Compound, Space group, Case, Theory, Result
Fe2Mn8V9(0001), "R-3m, rhombohedral", -, DFT-r2SCAN, γ_surf 2.6 J/m^2
Li2N2Ti, "Ibca, orthorhombic", -, DFT-r2SCAN, magnetization M 0.0 μB per atom
Zr8Sn, I4/mmm, -, DFT-r2SCAN, mean atomic volume 23 Å^3/atom
As3Be2SbSi2, "C2, monoclinic", hydrogen interstitial, "r²SCAN, against HSE06's band edges", "depth of the donor charge transition level from the CBM 0.85 eV; acceptor transition level relative to the valence band maximum 0.55 eV; ionization energy of the deepest defect level, measured from the nearer band edge 0.55 eV; H⁺ interstitial formation energy at the valence band edge 1.43 eV"